Calculated properties

gaseous CuO2, name: copper dioxide by G0W0@ωB97X-D3(BJ)//ωB97X-D3(BJ) (remark: not checked against measurements; a ground state's spin is unsure) => binding energy of occupied level 1 (counted from the highest, with levels of like energy grouped) 10.9 eV, binding energy of occupied level 2 (counted from the highest, with levels of like energy grouped) 11.5 eV, binding energy of occupied level 3 (counted from the highest, with levels of like energy grouped) 12.1 eV, binding energy of occupied level 4 (counted from the highest, with levels of like energy grouped) 12.3 eV, binding energy of occupied level 5 (counted from the highest, with levels of like energy grouped) 12.5 eV, binding energy of occupied level 6 (counted from the highest, with levels of like energy grouped) 12.8 eV
tantalum mononitride (P-6m2), cleavage fracture on a (10-10) plane decorated with Cr_Ta substitutional defects, WC structure type, 2.95 Cr/nm² = 1 per 4 primitive 2D cells, no net cell charge, interplanar spacing at the cut 1.70 Å, terminations N and Ta on the two faces by RPBE on rescaled r2SCAN geometries (remark: not checked against measurements; may be of another magnetic state; the clean faces are a reconstruction, which may need heat to form) => change in the relaxed work of separation per Cr atom (its segregation energy from the crystal to the new surface, negative if it embrittles) -0.17 eV, relative change in the relaxed work of separation (from the pure crystal's) -2.7 %, relaxed work of separation (both faces together) 2.84 J/m²
amorphous phase of In-Ga-Zn-O with 1:4:1 cation stoichiometry, O atom (bonded to 1 In and 2 Ga at 1.84 to 2.20 Å), quenched structure 7, no defects by HSE06 on r2SCAN geometries (remark: such values missed their lab check; a learned potential made the glass) => quadrupole coupling C_Q of ¹⁷O 5.58 MHz
amorphous In2O3, reaction In-O + H2 → In-H + H-O of one molecule with one In-O bond, mean over 3 typical bonds by r2SCAN on r2SCAN+rVV10 geometries (remark: the same calculation in r2SCAN+rVV10 missed its lab check on reaction energies; a learned potential made the glass; the search is unsure in glasses with a metal; reducing the cations instead may be far more favourable) => reaction energy (from the free gas and the empty glass, negative if favourable) 1.23 eV
aqueous conversion of [Mg(C10H12N2O8)(H2O)]²⁻ (distorted octahedral, singlet, ligand bound by 2 amine N and 3 carboxyl O) to [Mg(C10H12N2O8)]²⁻ (octahedral, singlet, ligand bound by 2 amine N and 4 carboxyl O), balanced by liquid water; ligand, in any protonation state: ethylenediaminetetraacetate by ωB97M-V/SMD//B3LYP-D4 with no outer waters (remark: not checked against measurements) => standard Gibbs energy change at 25 °C -15.2 kJ/mol
N_O defect near the interface between amorphous Al2O3 and the amorphous In3GaZn2O8 beneath it, 2.4 Å from interface 1 in a-In3GaZn2O8, coordinated by 2 Ga and 1 Zn by HSE06 hybrid DFT (remark: one site in one model; a metastable level; the glass itself may hold the carrier; includes a wider rearrangement of the stack; not converged with the cell's size; this method missed its lab check) => transition level above valence band of amorphous In3GaZn2O8 (+4/+3) 1.97 eV, transition level below conduction band of amorphous In3GaZn2O8 (+4/+3) 0.29 eV, transition level above valence band of amorphous Al2O3 (+4/+3) 1.82 eV, transition level below conduction band of amorphous Al2O3 (+4/+3) 3.62 eV, transition level above valence band of amorphous In3GaZn2O8 (+3/+2) 1.75 eV, transition level below conduction band of amorphous In3GaZn2O8 (+3/+2) 0.52 eV
titanium monosilicide (Pnma), V solute, chemical potentials bounded by the elemental phases or spontaneous vacancy formation, competing compounds not considered by optB86b-vdW on r2SCAN geometries (remark: the same calculation in r2SCAN missed its lab check) => equilibrium activation energy of diffusion by Ti vacancies, from its most stable site (Ti-rich) 6.47 eV, equilibrium activation energy of diffusion by Ti vacancies, from its most stable site (Si-rich) 4.92 eV
N2 on Mo(110) with 1.7 preadsorbed C6H6 per nm², periodic surface cell of 1.75 square nanometres by optB88-vdW//rev-vdW-DF2 (remark: the same calculation in rev-vdW-DF2 missed its lab check on clean surfaces) => adsorption energy (negative if bound) -1.53 eV
boron arsenide (F-43m), B-site Au at the 90° As-core Shockley partial, Burgers vector 1/6⟨112⟩, line along ⟨110⟩, glide plane (111), core structure: glide set, with the double-period reconstruction, one defect per 13.5 Å of line by r2SCAN meta-GGA (remark: this method missed its lab check in Si; the core shifts or is rebuilt, so it depends on the defects' spacing; the clean dislocation would itself be charged; includes the potential of a charged line, which depends on the cell) => binding energy to the dislocation (positive if they attract, Fermi level 46% of the way up the gap, charge -2 at the core and -1 in the bulk) 3.55 eV
osmium (P6_3/mmc), chromium on a lattice site by optB86b-vdW on r2SCAN geometries (remark: not checked against measurements) => solution energy (against bulk Cr) -0.24 eV
β-Si3N4(0001) with 6.0 NH2 and 6.0 NH per nm², etch step (*N)SiF3 + Cl2(g) → *NCl + SiClF3(g) (Cl2 breaking the last Si-N back bond; once the site has reacted with 2 HF; the site also has a dative bond), 1.50 nm² cell by HSE06-D3(BJ)//r2SCAN+rVV10 (remark: the reference surface relaxed to a lower form) => computed gap of the thin slab with its surface states (before the step) 4.61 eV, highest occupied level of the slab (before the step, relative to vacuum) -5.58 eV, lowest unoccupied level of the slab (before the step, relative to vacuum) -0.98 eV
monoclinic hafnia (P2_1/c), nitrogen replacing oxygen adjacent to nitrogen replacing oxygen, lowest-energy configuration for each charge state by HSE06 hybrid DFT (remark: the supercell may bias an open shell's anisotropy; not checked against measurements) => slope of the formation energy with tensile biaxial strain in the (001) plane (charge +3, Fermi level at the valence band top) -11 meV/%, slope of the formation energy with tensile strain under uniaxial stress along [100] (charge +3, Fermi level at the valence band top) 30 meV/%
second intermediate in the aqueous cleavage of the Ge-O bond of GeF3-OSi(OH)3 (a cluster model of a silicate of Ge) by F⁻, 3 further explicit waters, etchant at 1 mol/L, associative path; at this point: adduct by ωB97M-V/SMD//B3LYP-D4 => Ge-O Wiberg bond order (bond to the leaving group) 0.61, intrinsic atomic orbital charge on the central Ge 1.85 e, intrinsic atomic orbital charge on the leaving O -1.01 e
h-BN (P63/mmc), Al on B's site next to O on N's site, at the measured lattice, charge 0, spin 1/2, about Cs symmetry, nucleus: Al with 3 N at 1.78 to 2.26 Å and 1 O at 1.88 Å, part of the defect, 2.34 Å from the atom with the most spin by DD-PBE0 on HSE06 geometries (remark: the isotropic part lacks core polarization) => isotropic ²⁷Al hyperfine coupling a 513 MHz, axial ²⁷Al hyperfine coupling b (A∥ = a + 2b) 31.1 MHz
luzonite-type Ga3AlAs4, interstitial platinum, ordered alloy by r2SCAN meta-GGA => Bader charge of the Pt atom (defect charge +1) -0.81 e, Bader charge of the Pt atom (defect charge 0) -0.84 e
O3/graphite(0001), molecular adsorption, coverage 0.77 nm⁻² by r2SCAN+rVV10 => net Bader charge on the adsorbate -0.27 e, work function change on adsorption 0.95 eV
alpha-aluminum oxide, fluorine replacing oxygen adjacent to yttrium replacing aluminum, charge -1, atom: Al with 1 F at 1.72 Å and 5 O at 1.85 to 1.97 Å, 1.7 Å from the defect by PBEsol ΔSCF on r2SCAN geometries (remark: such values missed their lab check, which had only other elements) => core-level Al 2p binding-energy shift (relative to the perfect crystal) -0.40 eV
initially bare tetragonal SrTiO3(001), TiO2-ended, after replacing 7.4 O per nm² by S, in-plane supercell area: 1.21 nm2 by r2SCAN+rVV10 (remark: a rebuilt layer, which a real surface needn't reach) => mean Bader charge before the modification (lifted surface Sr bonded to 4 S of the added atoms) 1.62 e, mean Bader charge after the modification (lifted surface Sr bonded to 4 S of the added atoms) 1.61 e, mean length of the intact back bonds to O before the modification (lifted surface Sr bonded to 4 S of the added atoms) 2.628 Å, mean length of the intact back bonds to O after the modification (lifted surface Sr bonded to 4 S of the added atoms) 2.461 Å
C49-TiSi2(021), Si-terminated, with one Si at 5.4 Å depth replaced by Zn, axes labelled so that a < c < b by BEEF-vdW on rescaled rev-vdW-DF2 geometries (remark: the same calculation in rev-vdW-DF2 missed its lab check on pure metals; the real surface would probably be partly covered by its own adatoms) => substitution energy (Zn taken from solid Zn, Si returned to solid Si) 0.64 eV
the gas-phase insertion ReCl5 + SiF2 → Re(SiClF2)Cl4 by collision theory for hard spheres 5 Å across (remark: not checked against measurements; no saddle was found, and the real rate may be far lower; may be far slower at low pressure; a second search found a slower path, over a saddle) => log10 of an upper bound on the rate constant in cm³ molecule⁻¹ s⁻¹ (100 °C, high-pressure limit) -9.5, log10 of an upper bound on the rate constant in cm³ molecule⁻¹ s⁻¹ (200 °C, high-pressure limit) -9.5, log10 of an upper bound on the rate constant in cm³ molecule⁻¹ s⁻¹ (300 °C, high-pressure limit) -9.4, log10 of an upper bound on the rate constant in cm³ molecule⁻¹ s⁻¹ (400 °C, high-pressure limit) -9.4
interfacial O in the Ir(111)/N-TiN(111) coincidence interface (N-terminated TiN), interfacial solute density of one atom per 1.02 nm², 16:13 surface cells in coincidence at 13.9°, TiN side strained by 0.8% and 0.8% by DFT (PBEsol) (remark: the same calculation in r2SCAN missed its lab check; an idealized interface, with no sites tried inside the TiN) => Rice-Wang change in the work of separation per solute atom (negative if embrittling) (solute on the Ir fracture surface) -2.15 eV
nickel (Fm-3m), freestanding 1.21-nm-thick (100)-oriented thin film, number of atomic layers N = 7 by DFT (PBEsol) (remark: not checked against measurements) => excess energy over the bulk crystal (0 K) 0.281 eV/atom, excess energy per nominal surface area (0 K) 2.63 J/m²
cubic Y2O3 (Ia-3), Al on Y's site next to Si on Y's site, charge 0, spin 1/2, on the Y site with 6 O at a mean 2.28 Å and the Y site with 6 O at a mean 2.28 Å, about C1 symmetry, nucleus: O with 1 Si at 1.66 Å and 3 Y at 2.47 to 2.79 Å, 2.72 Å from the atom with the most spin by HSE06 hybrid DFT (remark: this charge is never the stable one) => net p spin on the atom (in its PAW sphere) 0.008 electrons
hydroxylated anatase TiO2(001), with 4.7 terminal OH per nm², surface Ti atom (bonded to 6 O; 1.5 Å below the adsorbate-free surface's top heavy atom; one of 2 alike) beside intact adsorbed HfBr4, coverage 0.78 per nm² by r2SCAN on r2SCAN+rVV10 geometries (remark: the real surface's full reconstruction is left out) => Bader charge of Ti (ground state) 2.34 e
Langmuir–Hinshelwood step Ru(CH2CHCHCH2)(CO)3* + O* → Ru(CO)3* + CH2CHCHCH2O* on the (0001) surface of Ru precovered with 10.1 O per nm², periodic surface cell of 1.59 square nanometres by optB88-vdW//rev-vdW-DF2 (remark: the same calculation in rev-vdW-DF2 missed its lab check on clean surfaces' barriers; a ligand is bound by another atom than usual; the barrier may be too low, as DFT didn't follow the whole path; a lower path may have been missed; only an estimate, as no saddle converged) => activation barrier from the separately adsorbed reactants 2.18 eV
4H-SiC (P63mc), S migration by the vacancy mechanism, path: the lowest for long-range travel within one plane, on Si's site, paired with a vacancy of Si, charge +1 by DD-r2SCAN (remark: a rival form or path lies close; the supercell may bias an open shell's anisotropy; not checked against measurements) => slope of the migration barrier with tensile biaxial strain in the (001) plane -269 meV/%, slope of the migration barrier with tensile strain under uniaxial stress along [100] (minimum over orientations) -198 meV/%, slope of the migration barrier with tensile strain under uniaxial stress along [100] (maximum over orientations) 75 meV/%
Ga dangling bond with three N back-bonds and added SH near the Si3N4 interface on the polar faces of GaN, 0.6 Å deep in GaN, interface 1, Ga-face (0001) GaN/Si3N4 by HSE06 hybrid DFT (remark: one site in one model; a lower structure may be missing; the passivant also bonds to other atoms; a nearby site is lower; a lower state of another sort isn't counted; its depth differs with its charge; this method missed its lab check) => transition level above valence band of GaN (+2/0) 1.02 eV
(Y, V):ZrO2, antipolar orthorhombic Pbca, Y/(all cations) = 3.12%, V/(all cations) = 3.12%, fully relaxed Zr30YVO64 supercell, one special quasi-random structure by DFT-LDA (remark: not checked against measurements) => energy relative to the polar Pca21 phase -10.5 meV per formula unit
amorphous In-Zn mixed oxide with a molar In-to-Zn ratio of 1:2, In atom (bonded to 5 O at 2.07 to 2.28 Å) (the lower in coupling of 2 such), quenched structure 6, no defects by HSE06 on r2SCAN geometries (remark: such values missed their lab check, which had only other elements; a learned potential made the glass) => quadrupole coupling C_Q of ¹¹⁵In -203 MHz
a-Si:H supercell of composition H12Si108 (hydrogen atomic fraction 10%), reaction Si-Si + CH3OH → Si-OCH3 + H-Si of one molecule with one Si-Si bond, at one 2.43 Å bond picked for a low product, with the attacked Si bonded to 4 Si, and the leaving Si to 4 Si at angles of 62°, 91° and 119° to the bond, at the transition state by r2SCAN+rVV10 (remark: a learned potential made the glass; other bonds change too; a higher saddle may lie on the way) => Bader charge of the attacked Si -0.20 e, Bader charge of the leaving Si 0.03 e, Bader charge of the molecule's O -1.32 e, Bader charge of the transferred H 0.02 e
gaseous CrO(NH2)(OH)Cl2 by PBE0-D3(BJ)//ωB97X-D3(BJ) (remark: spin-contaminated; hybrids probably favor this open-shell state too much) => energy of the triplet relative to the singlet -1.2 kJ/mol
bulk GaSb (F-43m) in which 3.12% of the antimony sites are occupied by oxygen (impurity density 5.5×10²⁰ cm⁻³), periodic array of neutral dopants, undoped r2SCAN+rVV10 lattice, site symmetry 3m, no SOC by LAK on r2SCAN geometries (remark: not checked against measurements; another form is close in energy, and other methods may prefer it; its carriers are neither clearly free nor bound) => band velocity relative to the undoped band's (corrected for the array's band folding, conduction band, at the level that one electron per dopant would reach) 0.81, spectral weight kept by the unfolded band (conduction band, at the level that one electron per dopant would reach) 60 %, share of the band on O (conduction band, at the level that one electron per dopant would reach) 0.9 %, share of the band on the replaced atom before doping (conduction band, at the level that one electron per dopant would reach) 1.6 %